{"formula": "bare TiN(100) vs. amorphous SiO2 (4.1 OH nm⁻²)", "case": "initial uptake of MoOCl4 after the inhibitor butanethiol (100 Pa; a layer with a one-molecule gap in each cell wherever it stays), gas-phase precursor at a pressure of 10 Pa", "xc": "transition-state theory on rev-vdW-DF2//r²SCAN+rVV10 (no better than guessing on published processes)", "remark": "this method missed its lab check on sticking probabilities; first steps on ideal surfaces, not a film's selectivity; one patch of a glass that a learned potential made; the limits are for a further step that takes 1 s or no time; the slab has a lower form; this approach missed its lab check on selectivity; uptake on TiN(100) is rough", "lower limit of log10 of the uptake rate on TiN(100) over that on SiO2 (250 °C)": -3.7, "lower limit of log10 of the uptake rate on TiN(100) over that on SiO2 (400 °C)": -5.9, "lower limit of log10 of the uptake rate on TiN(100) over that on SiO2 (550 °C)": -7.3, "upper limit of log10 of the uptake rate on TiN(100) over that on SiO2 (250 °C)": 2.1, "upper limit of log10 of the uptake rate on TiN(100) over that on SiO2 (400 °C)": 1.7, "upper limit of log10 of the uptake rate on TiN(100) over that on SiO2 (550 °C)": 1.3}